Q: What does r2SCAN+rVV10 give for a single Ge adatom on Al(110) (remark: not checked against measurements)?
A: The adatom adsorption energy, E_ads = E(slab+atom) − E(slab) − E(atom) is -4.614 eV.

Q: What does DFT (PBEsol) give for a lone Ru adatom on two epitaxial Ti monolayers strained to the in-plane lattice of the underlying Ta(110) (remark: the same calculation in r2SCAN+rVV10 missed its lab check on metal adatoms; the added element's arrangement is assumed)?
A: The adatom adsorption energy, E_ads = E(slab+atom) − E(slab) − E(atom) is -7.782 eV.

Q: What does DFT (PBEsol) give for a single Mg atom adsorbed on Pt(100) (remark: the same calculation in r2SCAN+rVV10 missed its lab check on metal adatoms)?
A: The adatom adsorption energy, E_ads = E(slab+atom) − E(slab) − E(atom) is -3.940 eV.

Q: What does RPBE give for a single Ru adatom on Cu(100) with W in a quarter of its top layer (remark: the same calculation in r2SCAN+rVV10 missed its lab check on metal adatoms; a lower site may have been missed; the adatom is metastable, as it's lower once it enters or rearranges the surface; the adatom is partly embedded, or the surface buckles under it; the added element's arrangement is assumed)?
A: The adatom adsorption energy, E_ads = E(slab+atom) − E(slab) − E(atom) is -6.083 eV.

Q: What does RPBE give for a single W atom adsorbed on Fe(100) (remark: the same calculation in r2SCAN+rVV10 missed its lab check on metal adatoms)?
A: The adatom adsorption energy, E_ads = E(slab+atom) − E(slab) − E(atom) is -5.475 eV.

Task: estimate the r2SCAN+rVV10 result for a single In atom adsorbed on W(110) (remark: this method missed its lab check on metal adatoms).
Answer: adatom adsorption energy, E_ads = E(slab+atom) − E(slab) − E(atom) -3.404 eV

Task: estimate the r2SCAN+rVV10 result for a single Sn adatom on diamond(111) passivated by one H per top-layer C atom (remark: this method missed its lab check on metal adatoms).
Answer: adatom adsorption energy, E_ads = E(slab+atom) − E(slab) − E(atom) -0.498 eV

Q: What does DFT (PBEsol) give for a single V adatom on Mo(100) (remark: the same calculation in r2SCAN+rVV10 missed its lab check on metal adatoms)?
A: The adatom adsorption energy, E_ads = E(slab+atom) − E(slab) − E(atom) is -6.103 eV.

Q: What does r2SCAN+rVV10 give for an isolated Pd atom adsorbed on the clean α-Al2O3(0001) surface (remark: this method missed its lab check on metal adatoms)?
A: The adatom adsorption energy, E_ads = E(slab+atom) − E(slab) − E(atom) is -1.839 eV.

Q: What does DFT (PBEsol) give for one adsorbed Au atom on a (0001)-oriented Ru substrate compressed by 3% along both in-plane directions (remark: the same calculation in r2SCAN+rVV10 missed its lab check on metal adatoms)?
A: The adatom adsorption energy, E_ads = E(slab+atom) − E(slab) − E(atom) is -3.564 eV.

Q: What does r2SCAN+rVV10 give for a single Ni atom adsorbed on Rh(110) (remark: this method missed its lab check on metal adatoms; the slab's magnetism may be an artefact)?
A: The adatom adsorption energy, E_ads = E(slab+atom) − E(slab) − E(atom) is -4.455 eV.

Q: What does r2SCAN+rVV10 give for a single Bi adatom on monolayer 1T-SnS2 (remark: this method missed its lab check on metal adatoms; may depend on the cell and k-mesh)?
A: The adatom adsorption energy, E_ads = E(slab+atom) − E(slab) − E(atom) is -0.855 eV.

Task: estimate the DFT (PBEsol) result for a single Ni atom adsorbed on Re(0001) (remark: the same calculation in r2SCAN+rVV10 missed its lab check on metal adatoms).
Answer: adatom adsorption energy, E_ads = E(slab+atom) − E(slab) − E(atom) -4.957 eV

Task: estimate the rev-vdW-DF2 result for a lone silver adatom on otherwise adsorbate-free β-Si3N4(0001) (remark: the same calculation in r2SCAN+rVV10 missed its lab check on metal adatoms; it lies within the top layers, so is no ordinary adatom; the surface is metastable, as it has a lower form).
Answer: adatom adsorption energy, E_ads = E(slab+atom) − E(slab) − E(atom) -2.062 eV